Calculated properties

According to ωB97M-V//ωB97X-D3(BJ), gaseous HfOF2 (name: difluorooxohafnium) has a Hf 6s share of the extra electron's orbital in the relaxed anion of 49 %, a Hf 5d share of the extra electron's orbital in the relaxed anion of 29 %, a share of the extra electron's orbital in the relaxed anion that lies outside the free atoms' occupied shells of 19 % and a root-mean-square radius of the extra electron's orbital in the relaxed anion of 1.9 Å.

According to DFT (r2SCAN), a Zn atom (bonded to 4 O; 3.98 Å from the defect) at an O vacancy (charge 0; the missing O was bonded to 2 In and 1 Ga; nearest metals In at 1.9 Å, In at 2.0 Å, Ga at 2.9 Å, Zn at 3.9 Å and Zn at 4.0 Å) in amorphous InGaZnO4 with a low mass density of 5.53 g cm⁻³ (remark: such values missed their lab check; a learned potential made the glass; the sign means little, as η is near 1) has a quadrupole coupling C_Q of ⁶⁷Zn of 22.7 MHz and a field-gradient asymmetry η of 0.96.

According to RPBE on r2SCAN geometries, Al at an Nb site in a-NbN (mean over sites) (remark: not checked against measurements; a learned potential made the glass) has a substitution energy (against bulk Al and bulk Nb) of 0.93 eV.

According to r2SCAN+rVV10, O-deficient, La-doped monoclinic ZrO2 (P21/c), 12.5% of cation sites holding La and 3.12% of O sites empty for charge neutrality (clamped to the polar phase's (111) plane at +2% biaxial strain, in its own lowest orientation, one quasi-random Zr28La4O62 cell) (remark: not checked against measurements) has a mean static permittivity (at fixed strain) of 22.7, a static permittivity normal to the film (at fixed strain, with its long axis at about 55° to the film's normal, its twofold axis at about 55° to the film's normal and the normal within its obtuse angle) of 22.8, a mean optical permittivity of 4.90, a lowest principal static permittivity (at fixed strain) of 20.5, a middle principal static permittivity (at fixed strain) of 22.7 and a highest principal static permittivity (at fixed strain) of 24.8.

According to rev-vdW-DF2, methanol vapor adsorbed on unpassivated Ni(111) (coverage 1.20 per nm², intact) has a shortest bond from adsorbate O to surface Ni of 2.10 Å.

At the DFT (r2SCAN) level, Hf on Al's site next to interstitial O in α-Al2O3 (R-3c) (charge +1, C1 symmetry, local vibrational mode: the highest of 2, mainly a stretch of O-O) (remark: its lab check passed, but had no case like this) shows a harmonic wavenumber of 1089 cm-1, a harmonic wavenumber (¹⁸O in place of ¹⁶O at the defect's O) of 1056 cm-1 and a harmonic wavenumber (¹⁸O in place of ¹⁶O at an O 1.42 Å from the defect's O) of 1066 cm-1.

At the r2SCAN+rVV10 level, (0001)-oriented wurtzite Al0.75Sc0.25N between shorted (110)-oriented tungsten electrodes (8 cation planes thick, ordered alloy with zigzag chains of the rarer cation, bcc W strained to fit the film, abrupt single-domain model) (remark: not checked against measurements) shows a lower principal strain of the electrode to fit the film (positive if tensile) of -6.7 % and a higher principal strain of the electrode to fit the film (positive if tensile) of -0.5 %.

At the ωB97M-V//ωB97X-D3(BJ) level, the gas-phase addition MoO2F2 + Si2H6 → MoO(SiH3O)(SiH3)F2 (remark: not checked against measurements) shows an activation enthalpy at 298 K (from separated reactants, singlet path) of 111.3 kJ/mol.

At the PW6B95-D3(BJ)//ωB97X-D3(BJ) level, the gas-phase ligand exchange Ni(CH2CHCH2)Cp + Al(CH3)3 → Ni(CH3)Cp + Al(CH2CHCH2)(CH3)2 (remark: not checked against measurements; spin-contaminated) shows a transition-state enthalpy at 298 K (relative to the separated reactants, singlet path, step 1 of 2) of 29.7 kJ/mol.

At the LAK on r2SCAN geometries level, a Zn atom (bonded to 4 O; 3.91 Å from the defect) at an O vacancy (charge 0; the missing O was bonded to 1 In and 3 Zn; nearest metals Zn at 1.5 Å, Zn at 1.6 Å, In at 2.0 Å, Zn at 3.1 Å and Ga at 3.6 Å) in amorphous phase of In-Ga-Zn-O with 2:1:2 cation stoichiometry (remark: such values missed their lab check; a learned potential made the glass) shows a quadrupole coupling C_Q of ⁶⁷Zn of 19.6 MHz.

According to B2GP-PLYP-D3(BJ)//ωB97X-D3(BJ), the gas-phase dissociative ionization e⁻ + RuMe2 → RuMe⁺ + CH3 + 2 e⁻ (remark: not checked against measurements; a ground state's spin is unsure) has a thermochemical threshold energy at 0 K of 9.73 eV.

At the transition-state theory on rev-vdW-DF2//r2SCAN+rVV10 level, the reaction N-[C3H7Cl2Si]* + MoCl5 → N-MoCl4* + [C3H7Cl2Si]Cl at a full inhibitor layer of trichloro(propyl)silane (bound by Si(nPr)Cl3 + H* → SiC3H7Cl2* + HCl; 2.6 per nm²) on amorphous Si3N4 with 4.3 NH2 and 4.3 NH per nm² (1.16 nm² cell, gas at 10 Pa) (remark: not checked against measurements; from a constrained structure, not a true saddle; its edge-sharing tetrahedra may be unusually reactive; one patch of a glass that a learned potential made; the slab has a lower form; with estimated vibrations) shows a log10 of the rate constant of the reaction from the adsorbed state in s⁻¹ (400 °C) of -16.5.